DFT results

With PBEsol, we obtain for the band of the O-H stretch of hydrogen-bonded OH bonded to Hf and Si (one mode per cell) at the reacting site after the step O-HfI3* + H → O-HfI2* + HI (earlier: HfI4 binds at O-H and loses I as HI) on hydroxylated α-cristobalite SiO2(101) (single silanols, 4.9 OH/nm²) (1.6 nm² cell) (remark: such values missed their lab check in r2SCAN+rVV10; the product may have lower forms) a harmonic normal-mode frequency of 3261 cm⁻¹. With r2SCAN+rVV10, we obtain for the band of the Hf-O stretch of OH bonded to three Hf (the lower in wavenumber of 2 such; one mode per cell) at the reacting site before the step O-H* + O-HfCl3* → (O)2HfCl2* + HCl (earlier: HfCl4 binds at O-H and loses Cl as HCl; one surface proton had also moved) on hydroxylated m-HfO2(001) with 7.6 bridging OH/nm² (1.1 nm² cell) (remark: such values missed their lab check in r2SCAN+rVV10; less sure, as it couples to atoms that were held) a harmonic normal-mode frequency of 413 cm⁻¹ and a harmonic freq. (deuterated, H → D) of 384 cm⁻¹. Calculations on the band of the Zn-O stretch of OH bonded to Zn (4 modes per cell) on hydroxylated w-ZnO(10-10) with terminal OH, bridging OH and H2O coverages of 3.0, 3.0 and 3.0 nm⁻² respectively (1.3 nm² cell) with PBEsol (remark: such values missed their lab check in r2SCAN+rVV10) yield a mean harmonic wavenumber weighted by IR intensity of 466 cm⁻¹. Calculations on a loss peak (mostly the umbrella of CH3 bonded to three Ru) in the infrared difference spectrum (after less before, reacting groups only, field normal to the surface, 20 cm-1 line width) of the step Me* → CH2* + H* (earlier: Me is adsorbed alone) on bare ruthenium (0001) substrate (1.0 nm² cell) with r2SCAN+rVV10 (remark: such values missed their lab check in r2SCAN+rVV10; the product may have lower forms) yield a harmonic normal-mode frequency of 1190 cm⁻¹. Calculations on the band of the symmetric Si-Cl stretch of Cl bonded to Si (mixed with the skeletal bend at Si bonded to two Cl, O and Si; the 3rd highest in wavenumber of 3 such; one mode per cell) at the reacting site before the step O-H* + O-Si(SiCl3)Cl2* → (O)2Si(SiCl3)Cl* + HCl (earlier: Si2Cl6 binds at O-H and loses Cl as HCl; SiCl3 = trichlorosilyl) on amorphous InGaZnO4 with 6.9 OH per nm² (1.2 nm² cell) with rev-vdW-DF2 (remark: such values missed their lab check in r2SCAN+rVV10; one small patch, and a learned potential made the glass) yield a harmonic normal-mode frequency of 354 cm⁻¹. Calculations on the P_Ge–O_i pair in Ge (at the measured lattice, charge +1, Cs symmetry, local vibrational mode: the 3rd highest of 4) with r²SCAN yield a mode frequency (harmonic) of 379 cm⁻¹ and a harmonic vibrational frequency (64-site supercell, single k-point) of 379 cm⁻¹. With PBEsol at r2SCAN's lattice, we obtain for the N_O–H_i pair in theta-Al2O3 (charge 0, at a 3-fold site of O, Cs symmetry, local vibrational mode: the 2nd highest of 2, a bend or wag of H across its bond to N) (remark: may lie within the host's longitudinal optical band) a mode frequency (harmonic) of 983 cm⁻¹. Calculations on the band of the rock of CH3 bonded to C (4 modes per cell) at the reacting site after the step Ru(dmbd)(CO)3 → Ru(dmbd)(CO)2* + CO* (dmbd = 2,3-dimethylbutadiene) on bare tungsten (110) substrate (1.1 nm² cell) with r2SCAN+rVV10 (remark: such values missed their lab check in r2SCAN+rVV10; the product may have lower forms) yield a mean harmonic wavenumber weighted by IR intensity of 1022 cm⁻¹ and a harmonic freq. (deuterated, H → D) of 839 cm⁻¹. Calculations on Si on Zr's site next to Si on Zr's site in monoclinic ZrO2 (P21/c) (charge 0, C1 symmetry, local vibrational mode: the 2nd highest of 3) with HSE06 at r2SCAN's lattice (remark: its lab check passed, but had no case like this) yield a harmonic vibrational frequency (72-site supercell, single k-point) of 917 cm⁻¹. With PBEsol, we obtain for the band of the bend of NH bonded to C and two Mo (the 2nd highest in wavenumber of 3 such; one mode per cell) at the reacting site after the step aniline → NHPh* + H* (aniline dissociates at a bond to H) on bare Mo(110) (1.1 nm² cell) (remark: such values missed their lab check in r2SCAN+rVV10; the product may have lower forms) a harmonic normal-mode frequency of 752 cm⁻¹. With HSE06 at r2SCAN's lattice, we obtain for interstitial Si in 3C-SiC (F-43m) (3C polytype, charge 0, C2v symmetry, local vibrational mode: the 3rd highest of 4, mostly of atoms other than the defect's Si, in a phonon gap) (remark: its lab check passed, but had no case like this) a mode frequency (harmonic) of 692 cm⁻¹. With PBEsol at r2SCAN's lattice, we obtain for the P_N–V_N pair in GaN (charge 0, Cs symmetry, local vibrational mode: the highest of 3, mainly a stretch of Ga-P, in a phonon gap) (remark: its lab check passed, but had no case like this) a mode frequency (harmonic) of 453 cm⁻¹. With RPBE at r2SCAN's lattice, we obtain for the N_O–Si_La pair in hexagonal La2O3 (P-3m1, #164) (charge +2, at a 4-fold site of O, C1 symmetry, local vibrational mode: the 2nd highest of 5, shared by the defect's N and Si) (remark: its lab check passed, but had no case like this) a mode frequency (harmonic) of 827 cm⁻¹. With r2SCAN+rVV10, we obtain for the band of the antisymmetric N-H stretch of hydrogen-bonded NH2 bonded to Hf and Si (mixed with the N-H stretch of weakly hydrogen-bonded NH2 bonded to Hf and Si; one mode per cell) at the reacting site after the step N-H* + HfI4 → N-HfI3* + HI on β-Si3N4(0001) with 6.0 NH2/nm² and 6.0 NH/nm² (1.5 nm² cell) (remark: such values missed their lab check in r2SCAN+rVV10; the product may have lower forms) a harmonic normal-mode frequency of 3489 cm⁻¹. Calculations on the Al_Y–Al_Y pair in cubic Y2O3 (charge 0, C1 symmetry, local vibrational mode: the 2nd highest of 3, mainly a stretch of O-Al) with RPBE at r2SCAN's lattice (remark: its lab check passed, but had no case like this; the structure may be metastable in r2SCAN; may lie within the host's longitudinal optical band) yield a mode frequency (harmonic) of 627 cm⁻¹. With rev-vdW-DF2, we obtain for the band of the Si-H stretch of SiH bonded to two Ge and Si (one mode per cell) at the reacting site after the step BH3(g) → BH2* + H* (at the two atoms of one dimer (bare Si and bare Si)) on 2×1 reconstruction of clean Si0.5Ge0.5(001) (2.5 nm² cell) (remark: the product may have lower forms) a harmonic normal-mode frequency of 2043 cm⁻¹. With rev-vdW-DF2, we obtain for the band of the antisymmetric B-Cl stretch of Cl bonded to B (one mode per cell) at the reacting site after the step BCl3(g) → BCl2* + Cl* (at two bonded surface atoms (bare Si and bare Si)) on otherwise H-covered Si(110) (1.3 nm² cell) (remark: the product may have lower forms) a harmonic normal-mode frequency of 859 cm⁻¹. Calculations on the N_As–V_Ga pair in GaAs (charge -3, C3v symmetry, local vibrational mode: the highest of 2, 2-fold degenerate) with r²SCAN yield a mode frequency (harmonic) of 620 cm⁻¹, a harmonic vibrational frequency (64-site supercell, single k-point) of 610 cm⁻¹ and a harmonic vibrational frequency with the defect's ¹⁴N replaced by ¹⁵N of 601 cm⁻¹. With PBEsol, we obtain for the band of the P-H stretch of PH bonded to Ga, In and P (one mode per cell) at the reacting site before the step Zn(CH3)2(g) + H* → ZnCH3* + CH4(g) (at a surface P atom; with one H on each dimer) on H-covered In0.5Ga0.5P(001) (2×2) (1.3 nm² cell) a harmonic normal-mode frequency of 2325 cm⁻¹. With PBEsol at r2SCAN's lattice, we obtain for the Si_Hf–Ta_Hf pair in ordered Hf0.5Zr0.5O2 (Pc, #7) (polar orthorhombic phase, Hf and Zr in alternate (001) planes, charge +1, C1 symmetry, local vibrational mode: the 2nd highest of 3, mostly of atoms other than the defect's Si) (remark: its lab check passed, but had no case like this) a mode frequency (harmonic) of 845 cm⁻¹. With r2SCAN+rVV10, we obtain for the band of the skeletal bend at C bonded to O and Ru (mixed with the skeletal bend at Ru bonded to three Al and six C; the 3rd highest in wavenumber of 3 such; one mode per cell) at the reacting site after the step Ru(dmbd)(CO)3 → Ru(dmbd)(CO)2* + CO* (dmbd = 2,3-dimethylbutadiene) on bare aluminum (111) substrate (1.1 nm² cell) (remark: such values missed their lab check in r2SCAN+rVV10; the product may have lower forms) a harmonic normal-mode frequency of 396 cm⁻¹. With r2SCAN+rVV10, we obtain for the band of the symmetric N-C stretch of CH3 bonded to N (one mode per cell) at the reacting site after the step SiMe3(NMe2) → SiMe3* + NMe2* on bare Cu(100) (1.0 nm² cell) (remark: such values missed their lab check in r2SCAN+rVV10; the product may have lower forms) a harmonic normal-mode frequency of 922 cm⁻¹ and a harmonic freq. (deuterated, H → D) of 803 cm⁻¹. With HSE06, we obtain for the N_Se–N_Se pair in 2H-WSe2 (P63/mmc, #194) (2H polytype, at the measured lattice, charge 0, Cs symmetry, local vibrational mode: the 2nd highest of 8, shared by the defect's N and N) a mode frequency (harmonic) of 609 cm⁻¹. With rev-vdW-DF2, we obtain for the band of the rock of CH3 bonded to Pt (mixed with the bend of CH bonded to two C and Pt; 5 modes per cell) at the reacting site after the step Pt(MeCp)Me3 → Pt(MeCp)Me2* + Me* on bare iridium (111) substrate (1.0 nm² cell) (remark: such values missed their lab check in r2SCAN+rVV10; other bonds also changed, which the equation doesn't show; the product may have lower forms) a mean harmonic wavenumber weighted by IR intensity of 787 cm⁻¹.